Formula  Method  Remark  Result
a-ZrO₂ with a Sn₃Zn overlayer  r2SCAN with HSE06 band edges  a learned potential made the glass; doubtful  Schottky barrier height for holes 3.70 eV
a-ZrO₂ with a LuMo overlayer  r2SCAN with HSE06 band edges  a learned potential made the glass; doubtful  Schottky barrier height for holes 4.34 eV
PtW on amorphous SiO2  r2SCAN with HSE06 band edges  a learned potential made the glass; doubtful  Schottky barrier height for holes 4.54 eV
a-HfO₂ with a Zn₃Ti overlayer  r2SCAN with HSE06 band edges  a learned potential made the glass; doubtful  Schottky barrier height for holes 4.15 eV
a-HfO₂ with an AlCo overlayer  r2SCAN with HSE06 band edges  a learned potential made the glass; doubtful  Schottky barrier height for holes 4.12 eV
Im-3m Ta(110)/I4mm Pb₂ZrTiO₆(110) [perovskite (100)] interface  r2SCAN+rVV10 with HSE06 band edges  this method failed a lab check: a barrier's change between two metals on one substrate  Schottky barrier height for holes 3.10 eV
a-Al₂O₃ with a Pb₃Ca overlayer  r2SCAN with HSE06 band edges  a learned potential made the glass; doubtful  Schottky barrier height for holes 4.83 eV
Pm-3m TmMg(110)/R-3m Bi₂GeTe₄(0001) interface  r2SCAN+rVV10 with HSE06 band edges  this method failed a lab check: a barrier's change between two metals on one substrate; 4f levels left out  Schottky barrier height for holes 0.914 eV
a-HfO₂ with an AgCa overlayer  r2SCAN with HSE06 band edges  a learned potential made the glass; doubtful  Schottky barrier height for holes 4.57 eV
a-ZrO₂ with a Hf₃Si overlayer  r2SCAN with HSE06 band edges  a learned potential made the glass; doubtful  Schottky barrier height for holes 4.21 eV
a-Sc₀.₆B₀.₄O₁.₅/4H-SiC  r2SCAN with hybrid band edges  a learned potential made the glass  hole barrier height 2.58 eV
Fm-3m Pt(110)/I4mm Pb₂ZrTiO₆(110) [perovskite (100)] interface  r2SCAN+rVV10 with HSE06 band edges  this method failed a lab check: a barrier's change between two metals on one substrate  Schottky barrier height for holes 1.95 eV